Al3Hf [No. 139], free-standing 0.62 nm diameter [100] nanowire, D0_22, 7-atom repeat unit (Al5Hf2) by PBEsol + non-self-consistent spin-orbit coupling on rescaled r2SCAN geometries (remark: run without spin, though it may be magnetic) -> Fermi-level DOS per atom 0.765 states/(eV atom)
HfN (hafnium mononitride) [No. 225], free-standing 0.48 nm thick (110) film, 3-layer slab by r²SCAN (remark: magnetic here, unlike the bulk, perhaps spuriously) -> Fermi-level DOS per atom 0.469 states/(eV atom)
Pt2Al3 [No. 164], free-standing 0.42 nm thick (01-12) film, 6-layer slab by RPBE on rescaled r2SCAN geometries -> Fermi-level DOS per atom 0.464 states/(eV atom)
Al3Ir [No. 194], free-standing 0.95 nm diameter [2-1-10] nanowire, wire stoichiometry Al15Ir5, 20 atoms in the 1D unit cell by r²SCAN (remark: another spin state competes) -> Fermi-level DOS per atom 0.392 states/(eV atom)